Crystal & Symmetry & System & Functional & Remark & ⁷⁵As isotropic hyperfine coupling constant a$_{iso}$ [MHz] & ⁷⁵As anisotropic hyperfine constant b (A∥ = a + 2b) [MHz] \\
\hline
zinc-blende GaAs & F$\bar{4}$3m & point defect W$_\text{Ga}$, charge 0, spin 1/2, about D2d symmetry, nucleus: As with 4 Ga at 2.45 to 2.46 Å, 4.71 Å from the atom with the most spin, mean of 8 alike & DFT-HSE06 & the ground state is unsure; the isotropic part lacks core polarization; in a test radical the isotropic part was over 25% off the all-electron value & 0.80 & 1.00 \\